1. CsNb<sub>19</sub>Sb<sub>5</sub>Te<sub>4</sub> [P4mm]: r²SCAN+rVV10 density 6.91 g/cm^3, ΔE vs. competing phases 227 meV atom⁻¹, cohesive energy (E<sub>coh</sub>) 5.54 eV per atom, DOS at the Fermi level 0.68 per eV per atom
2. Re<sub>2</sub>B [I4/mcm]: DFT-r2SCAN calculated band-gap energy 0.0 eV; vs observed: Re2B (hexagonal): band gap 0 eV (a metal, no gap)
3. Li<sub>7</sub>AgCo<sub>8</sub>C<sub>32</sub>O<sub>32</sub> [Cm]: DFT-r2SCAN average volume per atom 17 Å^3/atom
4. Sm<sub>2</sub>HfN<sub>3</sub>(10-12) surface [P-3m1]: RPBE adsorption energy of intact NH<sub>3</sub> (RPBE) -0.43 eV
5. BiAlO<sub>3</sub> [R-3]: r²SCAN+rVV10 energy gain upon hole self-trapping 0.24 eV, ε<sub>STH</sub> − ε<sub>VBM</sub> 1.18 eV
6. RbGdIn<sub>7</sub>Ga<sub>3</sub>Te<sub>12</sub> [C2]: r²SCAN+rVV10 formation energy -0.5 eV per atom
7. LiLaYTiO<sub>5</sub>Cl [P4/nmm]: r²SCAN+rVV10 modulus of elasticity in shear 47 GPa, E-modulus 123 GPa
8. Hf<sub>5</sub>O<sub>9</sub>S [P2<sub>1</sub>/c]: DFT-HSE06 calculated band-gap energy 3.2 eV
9. LaPrNi<sub>8</sub>Ru<sub>2</sub> [Pmm2]: DFT-r2SCAN modulus of elasticity in shear 61 GPa, E-modulus 160 GPa
10. Ca<sub>2</sub>CrN<sub>3</sub>(010) surface [C2/c]: DFT-r2SCAN (remark: on (010), with the saddle 0.68 eV below the gas) DFT-r2SCAN reaction barrier for NH<sub>3</sub> dissociation starting from the free molecule and clean surface 0.00 eV
11. KBaHgSeSF [Pmmn]: G0W0 with spin-orbit coupling calculated band-gap energy 2.2 eV
12. Zr3In [I4/mmm], (112) surface: DFT-r2SCAN surface energy σ 1.6 J/m2